Q: What does HSE06 on r2SCAN geometries give for SiC (polytype 3C, space group F-43m, dopant P, Si-site dopant occupancy 3.12%, concentration 1.5×10²¹ cm⁻³) (periodic array of neutral dopants, at the undoped r2SCAN lattice, no spin-orbit coupling) (remark: not checked against measurements)?
A: The Fermi level relative to the conduction band minimum is 0.651 eV.

Task: estimate the r2SCAN meta-GGA result for F-doped ZnO (P63mc, 6.25% of O sites substituted, 2.6×10²¹ cm⁻³) (periodic array of neutral dopants, at the undoped r2SCAN lattice, no spin-orbit coupling) (remark: not checked against measurements).
Answer: EF − EC (rigid-band approximation, undoped host at the same electron concentration) 1.769 eV and rigid-band density of states at the Fermi level of the undoped host at the same electron concentration 3.3e+21 per eV per cm³

Q: What does TASK on r2SCAN geometries give for beta-Ga2O3 (C2/m) containing 3.2×10²¹ bromine atoms per cubic centimeter in place of 5.56% of its oxygen atoms (periodic array of neutral dopants, site beside 3 Ga (1 of them tetrahedral), at the undoped r2SCAN lattice, no spin-orbit coupling) (remark: not checked against measurements; forms that distort the whole host were lower)?
A: The EF − EC (rigid-band approximation, undoped host at the same electron concentration) is 1.813 eV and the rigid-band density of states at the Fermi level of the undoped host at the same electron concentration is 3.6e+21 per eV per cm³.

Task: estimate the TASK on r2SCAN geometries result for P-substituted Si3Ge (P-4m2 host, 6.25% P occupancy of the Ge sites, 7.5×10²⁰ dopants per cm³) (ordered alloy, periodic array of neutral dopants, at the undoped r2SCAN lattice, no spin-orbit coupling) (remark: not checked against measurements).
Answer: EF − EC (rigid-band approximation, undoped host at the same electron concentration) 0.456 eV and rigid-band density of states at the Fermi level of the undoped host at the same electron concentration 4e+21 per eV per cm³

Q: What does HSE06 on r2SCAN+rVV10 geometries give for 2H-MoS2 (P63/mmc) with Re on 12.5% of the Mo sites (2.3×10²¹ cm⁻³) (bulk layered crystal, periodic array of neutral dopants, at the undoped r2SCAN+rVV10 lattice, no spin-orbit coupling) (remark: not checked against measurements; the sampled k-points may miss some valleys)?
A: The Fermi level position above the CBM (pristine host, same electron density, compensating jellium) is 0.184 eV.

Q: What does LAK on r2SCAN geometries give for P63mc 4H-SiC with 2.08% Sb occupancy of the Si sublattice (1.0×10²¹ cm⁻³) (periodic array of neutral dopants, site beside 4 C (hexagonal), at the undoped r2SCAN lattice, site symmetry 3m, no spin-orbit coupling) (remark: not checked against measurements; another form is close in energy, and other methods may prefer it)?
A: The Fermi level position above the CBM (pristine host, same electron density, compensating jellium) is 0.326 eV.

Q: What does HSE06 on r2SCAN+rVV10 geometries give for 2H-MoS2:Br (P63/mmc, 6.25% S-site substitution, [Br] = 2.3×10²¹ cm⁻³) (bulk layered crystal, periodic array of neutral dopants, at the undoped r2SCAN+rVV10 lattice, no spin-orbit coupling) (remark: not checked against measurements)?
A: The EF − EC (rigid-band approximation, undoped host at the same electron concentration) is 0.186 eV and the rigid-band density of states at the Fermi level of the undoped host at the same electron concentration is 1.8e+22 per eV per cm³.

Q: What does LAK on r2SCAN geometries give for the F-43m InP host with tin incorporated at 1.56% of the indium lattice positions (3.1×10²⁰ cm⁻³) (periodic array of neutral dopants, at the undoped r2SCAN+rVV10 lattice, no spin-orbit coupling) (remark: not checked against measurements)?
A: The EF − EC (rigid-band approximation, undoped host at the same electron concentration) is 0.729 eV and the rigid-band density of states at the Fermi level of the undoped host at the same electron concentration is 2.4e+21 per eV per cm³.

Task: estimate the LAK on r2SCAN geometries result for InAs (F-43m) with Sn on 1.56% of the In sites (2.8×10²⁰ cm⁻³) (periodic array of neutral dopants, at the undoped r2SCAN+rVV10 lattice, no spin-orbit coupling) (remark: not checked against measurements; the Fermi level is uncertain; the sampled k-points may miss some valleys).
Answer: Fermi level relative to the conduction band minimum 1.068 eV

Task: estimate the HSE06 on r2SCAN geometries result for P63mc 4H-SiC with 2.78% P occupancy of the Si sublattice (1.3×10²¹ cm⁻³) (periodic array of neutral dopants, site beside 4 C (quasi-cubic), at the undoped r2SCAN lattice, site symmetry 3m, no spin-orbit coupling) (remark: not checked against measurements; another form is close in energy, and other methods may prefer it).
Answer: EF − EC (rigid-band approximation, undoped host at the same electron concentration) 0.377 eV and rigid-band density of states at the Fermi level of the undoped host at the same electron concentration 7.6e+21 per eV per cm³

Task: estimate the HSE06 on r2SCAN geometries result for SiC (polytype 3C, space group F-43m, dopant P, C-site dopant occupancy 3.12%, concentration 1.5×10²¹ cm⁻³) (periodic array of neutral dopants, at the undoped r2SCAN lattice, no spin-orbit coupling) (remark: not checked against measurements).
Answer: EF − EC (rigid-band approximation, undoped host at the same electron concentration) 0.658 eV and rigid-band density of states at the Fermi level of the undoped host at the same electron concentration 3.9e+21 per eV per cm³

Q: What does TASK on r2SCAN geometries give for ZnO (P63mc) with Al on 2.08% of the Zn sites (8.8×10²⁰ cm⁻³) (periodic array of neutral dopants, at the undoped r2SCAN lattice, no spin-orbit coupling) (remark: not checked against measurements)?
A: The Fermi level relative to the conduction band minimum is 0.976 eV.